DFT results

Q: What does PET-MAD-S 1.6 (machine-learned potential) give for AlZnNO (space group #26)?
A: The lattice thermal conductivity (κxx + κyy + κzz)/3 at 300 K is 28.09 W/(m·K) and the κl,avg (300 K, no isotope scattering) is 29.35 W/(m·K).

Q: What does GGA-PBEsol give for Cu2Ti (space group #129)?
A: The C33 is 208.4 GPa, the C44 is 89.01 GPa, the ħω_p (directional average) is 4.125 eV, the basal-plane Drude plasma energy ħω_p is 4.369 eV, the free-carrier plasma energy in the c direction is 3.585 eV and the direction-averaged resistivity scaling figure of merit (ρ0λ) is 12.56 10⁻¹⁶ Ω m².

Q: What does HSE give for Zn4CuAu (space group #12)?
A: The electronic DOS in a window of about ±0.2 eV centered on the Fermi energy is 0.207 states/eV per atom.

Task: estimate the r²SCAN result for Ti3NbMoAl (space group I4/mmm) (remark: without LO-TO splitting).
Answer: maximum zone-center phonon frequency (no LO-TO splitting) 319 cm-1